Computed values

Compound, Symmetry, Theory, Strain at the best match to 4H-SiC(0001) that keeps its symmetry [%], Smallest cell that fits 4H-SiC(0001) within 2% [Å²], Strain at the best simple match to 4H-SiC(0001) that keeps its symmetry [%], Strain at the best simple match to 4H-SiC(0001) [%]
Mg2CdO3, P-3m1, r2SCAN meta-GGA, 0.1, 8, 0.1, 0.1
Sc5Zr3N8 (scandium zirconium nitride), R-3m, r2SCAN meta-GGA, 3.9, 107, 3.9, 3.9